Computed values

YAl3 (P63/mmc, No. 194), 0.2 at.% excess Al | RPBE + transition-state theory with r2SCAN vibrations (remark: the same calculation in r2SCAN missed its lab check on diffusion in compounds; a lower path may exist) | log₁₀ of the c-axis Y diffusivity for net mass transport (not the tracer diffusivity) in cm²/s at 100 °C -44.7 | log₁₀ of the c-axis Y diffusivity for net mass transport (not the tracer diffusivity) in cm²/s at 400 °C -25.5